Computed values

formula; system; method; remark; quadrupole coupling constant C_Q of ¹¹⁵In [MHz]
low-density a-InGaZnO₄ model with ρ = 5.24 g·cm⁻³; "In atom (bonded to 6 O; 3.64 Å from the defect) at an O vacancy holding one H (charge -1; as H on metal; the missing O was bonded to 1 In, 2 Ga and 1 Zn; nearest metals Zn at 1.6 Å, In at 2.0 Å, Ga at 2.3 Å, In at 3.2 Å and Ga at 3.4 Å)"; HSE06 on r2SCAN geometries; "such values missed their lab check, which had only other elements; a learned potential made the glass; it may ionize in a larger cell; metals trap two of the electrons, and in HSE06 such forms are almost never as stable as charge +1"; 283